- Rh(CH3)(PF3)2 adsorbed on Rh(211): rev-vdW-DF2 (remark: some starts fell apart, so it may be short-lived) longest Rh-P bond length within the adsorbate 2.44 Å, longest F-P bond length within the adsorbate 1.70 Å